Simulation summary

AlAs, (001) film, about 8 Å thick, with In for the outermost Al / GGA-PBE / density of states within about 0.2 eV of the Fermi energy 0.407 states/eV per atom
α-elemental tantalum(1 1 1), 22.0 Å thick / DFT-LDA / density of states within about 0.2 eV of the Fermi energy 1.297 states/eV per atom
CrB-type tantalum monoboride(0 0 1), 9.4 Å thick / r²SCAN / density of states within about 0.2 eV of the Fermi energy 0.250 states/eV per atom
TiSi (titanium monosilicide) (Cmmm, No. 65), (0 1 0) surface, 4.1 Å thick / PW91 / density of states within about 0.2 eV of the Fermi energy 0.502 states/eV per atom